Simulation summary

Formula	Theory	Separation work [J/m²]	Closest atomic contact across the interface [Å]	Interfacial dipole [eV]
orthorhombic disilicon dinitride oxide (110)/cubic aluminum phosphide (110) junction	r2SCAN+rVV10	1.35	1.84	0.35